A surface Mo atom (bonded to H, O and 10 Mo, and to As of the adsorbate; 1.1 Å below the adsorbate-free surface's top heavy atom; one of 2 alike) beside reacted AsH3 (split into AsH (on Mo) and 2 × H (on Mo)) on Mo(110)-(2×1) with 0.5 ML of O in threefold hollow sites (coverage 0.89 per nm²) was studied in r²SCAN+rVV10 (remark: other products may be lower), where its bond length Mo-H equals 1.86 Å, its bond length Mo-O equals 2.10 Å, its shortest bond length Mo-Mo equals 2.65 Å, its longest bond length Mo-Mo equals 3.24 Å and its bond length Mo-As (to the adsorbate) equals 2.62 Å.